Calculated properties

Task: estimate the PBEsol+D3 result for Zn2CdHgSe4 (zinc cadmium mercury selenide) [#121] (remark: doubtful: it includes the strain energy of another functional's geometry).
Answer: enthalpy of formation -0.4 eV/atom

Q: What does HSE06 give for Zr3Nb3C2N4 [#99]?
A: The DOS within ~0.4 eV of EF is 0.293 states/eV per atom.

Task: estimate the r2SCAN result for the (11-20) surface of Zr3N2 [R3m] (4.8 Å film).
Answer: WF 3.2 eV

Q: What does TM give for the (100) facet of Cs2SnCl2At2 [#139] (film thickness 5.6 Å)?
A: The calculated Eg (direct) is 2.623 eV.